DFT results

melt-quenched amorphous InGaZnO$_4$ (quench rate 270 K/ps), O atom (neighbours Zn at 1.84 Å (which has 3 O), In at 2.09 Å (6 O), In at 2.11 Å (6 O); 3.0 Å from the defect) at an O vacancy (charge 0; the missing O was bonded to 1 In, 1 Ga and 2 Zn; nearest metals Ga at 1.7 Å, In at 1.8 Å, Zn at 2.5 Å, Zn at 2.6 Å and Ga at 3.4 Å) by r2SCAN with half a core hole (remark: such values missed their lab check; a learned potential made the glass) -> defect-induced shift of the same atom's O K-edge onset -0.16 eV, defect-induced shift of the same atom's O K-edge absorption centroid -0.15 eV